Computed values

TaLaBa2O6 (#12)
functional: PET-MAD-S 1.6 (machine-learned potential)
remark: without LO-TO splitting
top zone-centre optical mode: 767 cm^-1

SnCd3 (#221)
functional: HSE06
calculated VBM–CBM gap: 0.0 eV

In2Ga3P3Te2Se (Pmm2)
functional: PBEsol
GH: 29.02 GPa
VRH-averaged elastic modulus E: 73.37 GPa
highest Γ-point phonon frequency of the simulation cell: 362.9 cm^-1
ΔE_mix vs. Pmm2 In2Ga3P3Se3 and Pmm2 In2Ga3P3Te3: 6.769 meV atom⁻¹
Poisson's ratio (Voigt–Reuss–Hill average): 0.264
isotropic aggregate VP: 4.180 km s⁻¹

Sc4Co (I4/m)
functional: MACE-MPA-0 (machine-learned potential)
formation energy per atom: -0.1 eV atom⁻¹

NiFeCo2Zr8 (#89)
functional: EAM (force field)
remark: doubtful: it relaxed to a cell whose proportions differ from the given one's by over 8%
GH: 37.53 GPa
VRH-averaged elastic modulus E: 102.6 GPa
C11: 155.7 GPa
C12: 128.2 GPa
C13: 103.9 GPa
C33: 169.9 GPa

Hg6SSe2Te3 (Pm)
functional: MACE-MPA-0 (machine-learned potential)
lowest zone-center optical phonon frequency (negative if imaginary): 19.44 cm^-1

HgAg2GeS4 (#121)
functional: HSE06
calculated minimum direct band gap: 1.270 eV
direction-averaged hole mass mh (harmonic mean): 0.370 mₑ

Mn4CP (#97)
functional: PBEsol
transverse wave speed cT in a polycrystalline solid: 3.349 km s⁻¹
Debye temperature from elastic constants: 532.6 K